Calculated properties

Q: What does vdW-DF give for C49 hafnium disilicide (Cmcm)?
A: The density of states within about 0.2 eV of the Fermi level is 0.295 states/eV per atom.

Q: What does r²SCAN+rVV10 give for MoAl2 (I4/mmm)?
A: The density of states within about 0.2 eV of the Fermi level is 0.857 states/eV per atom and the mean Fermi velocity is 3.264 10⁵ m/s.

Task: estimate the SCAN result for BaPt5 (P6/mmm) (-1.5% (0001) biaxial strain).
Answer: density of states within about 0.2 eV of the Fermi level 0.519 states/eV per atom

Q: What does PBEsol give for Ba2HfNbO6 (P4/mmm) (at 8 GPa)?
A: The density of states within about 0.2 eV of the Fermi level is 0.203 states/eV per atom.

Q: What does WC give for PdPtTe2 (Pmmm) (uniaxial [001] strain of -1.5%)?
A: The density of states within about 0.2 eV of the Fermi level is 0.160 states/eV per atom and the mean Fermi velocity is 6.053 10⁵ m/s.

Q: What does PBEsol give for indium arsenide (InAs) (Immm) (fixed InSb cell)?
A: The density of states within about 0.2 eV of the Fermi level is 0.450 states/eV per atom and the mean Fermi velocity is 10.20 10⁵ m/s.

Q: What does PBE give for Hf2Zr2C3N (R-3m) (-2.4% (0001) biaxial strain)?
A: The density of states within about 0.2 eV of the Fermi level is 0.178 states/eV per atom, the energy relative to the unstrained cell is 25.16 meV/atom and the mean in-plane stress, positive in tension is -13.80 GPa.

Q: What does revPBE give for Cu2F3 (R-3c)?
A: The density of states within about 0.2 eV of the Fermi level is 0.839 states/eV per atom, the spin polarisation near the Fermi level is -99.71 % and the largest spin moment on one atom is 0.419 μB.

Q: What does LDA (VWN) give for MnFePtNi (Cmmm)?
A: The density of states within about 0.2 eV of the Fermi level is 1.594 states/eV per atom, the spin polarisation near the Fermi level is 11.68 % and the largest spin moment on one atom is 2.605 μB.

Task: estimate the PBE result for a sheet of In2Te2S.
Answer: density of states within about 0.2 eV of the Fermi level 0.368 states/eV per atom

Q: What does WC give for SrSnNbTiO6 (F-43m)?
A: The density of states within about 0.2 eV of the Fermi level is 0.260 states/eV per atom.

Task: estimate the r²SCAN result for MnNiAs (P-62m) (at 6 GPa).
Answer: density of states within about 0.2 eV of the Fermi level 0.527 states/eV per atom, spin polarisation near the Fermi level -15.56 % and largest spin moment on one atom 3.480 μB

Q: What does SCAN give for Pt3Fe (Pm-3m) (fixed Ni3Fe cell)?
A: The density of states within about 0.2 eV of the Fermi level is 0.790 states/eV per atom, the mean Fermi velocity is 4.670 10⁵ m/s, the spin polarisation near the Fermi level is -36.42 % and the largest spin moment on one atom is 3.073 μB.
As measured, unstrained Pt3Fe (Cu3Au type, Pm-3m) has an ordered moment of 3.3 μB (for Fe, 0 K, saturation moment).

Task: estimate the PBE result for MnPdTi2O6 (R3) (remark: doubtful).
Answer: density of states within about 0.2 eV of the Fermi level 0.839 states/eV per atom and spin polarisation near the Fermi level 12.85 %

Q: What does PBE give for B2 YZn (Pm-3m) (at 6 GPa)?
A: The density of states within about 0.2 eV of the Fermi level is 1.139 states/eV per atom, the mean Fermi velocity is 2.858 10⁵ m/s, the Drude plasma energy (mean over directions) is 4.134 eV and the resistivity times mean free path, ρλ (mean over directions) is 9.849 10⁻¹⁶ Ω m².

Task: estimate the r²SCAN result for Sc2PCl3 (P4/mmm) (uniaxial [110] strain of +3%).
Answer: density of states within about 0.2 eV of the Fermi level 0.266 states/eV per atom

Q: What does SCAN give for L12 Fe3Ni?
A: The density of states within about 0.2 eV of the Fermi level is 0.948 states/eV per atom, the mean Fermi velocity is 3.375 10⁵ m/s, the spin polarisation near the Fermi level is -71.54 % and the largest spin moment on one atom is 2.707 μB.

Task: estimate the PBE result for Sc2TlBi3 (P-6m2).
Answer: density of states within about 0.2 eV of the Fermi level 0.678 states/eV per atom

Q: What does r²SCAN give for orthorhombic copper germanium selenide (Imm2) (-0.5% (001) biaxial strain)?
A: The density of states within about 0.2 eV of the Fermi level is 0.123 states/eV per atom, the energy relative to the unstrained cell is 0.308 meV/atom and the mean in-plane stress, positive in tension is -0.396 GPa.

Task: estimate the PBEsol result for Zr2CN (P4/mmm).
Answer: density of states within about 0.2 eV of the Fermi level 0.251 states/eV per atom and mean Fermi velocity 8.020 10⁵ m/s

Q: What does r²SCAN give for Co3Si (P63/mmc) (antiferromagnetic order between adjacent (0001) planes)?
A: The density of states within about 0.2 eV of the Fermi level is 0.911 states/eV per atom and the largest spin moment on one atom is 0.000 μB.

Task: estimate the PBE result for NiHgAsBr (P3m1).
Answer: density of states within about 0.2 eV of the Fermi level 0.321 states/eV per atom and mean Fermi velocity 5.560 10⁵ m/s

Q: What does BLYP give for Mn2SeTe (P-6m2) (-1% biaxial strain in the (11-20) plane) (remark: doubtful)?
A: The density of states within about 0.2 eV of the Fermi level is 0.126 states/eV per atom.

Q: What does optB88-vdW give for Au (Im-3m)?
A: The density of states within about 0.2 eV of the Fermi level is 0.292 states/eV per atom, the mean Fermi velocity is 13.79 10⁵ m/s, the elastic constant C11 is 133.6 GPa, the elastic constant C12 is 142.3 GPa and the elastic constant C44 is 51.83 GPa.